Computed values

crystal & symmetry & system & method & remark & enthalpy relative to the P3121 phase [meV/atom] \\
\hline
Se & Pmc2$_{1}$ & under 1.5 GPa pressure & PBE+D2 & doubtful: it includes the strain energy of another functional's geometry & 94.14 \\
BPO4 & I-4 & at 15 GPa & PET-OMat-S+D3(BJ) (machine-learned potential) & - & 23.80 \\